ordered In0.6Ga0.4Te (space group C2/m, monoclinic), (100) face, 10.9 Å film
functional: GGA-PBEsol
work function: 4.4 eV

La2ReO5 (space group I4/m, tetragonal), (101) face, 9.9 Å film
functional: GGA-PBEsol
work function: 3.2 eV

HfAgCuIn, (110) film, about 14 Å thick
functional: HSE
work function: 4.3 eV

Ta2WTiC4 (space group I-4m2), (100) surface, 11.0 Å film
functional: rMS-RPBEl
work function: 3.4 eV

Ba3Pt7Ga2 (space group C2/m, monoclinic), (100) face, 13.8 Å film
functional: SOGGA
work function: 3.4 eV

CsCuCoS2 (space group I-4m2), (100) surface, 3.8 Å film
functional: GGA-PBEsol
work function: 4.0 eV

RuNi (space group P3m1, trigonal), (11-20) face, 6.6 Å film
functional: r²SCAN
work function: 4.5 eV

TiMo6 (space group Fmmm, orthorhombic), (100) face, 7.8 Å film
functional: HSE
work function: 3.8 eV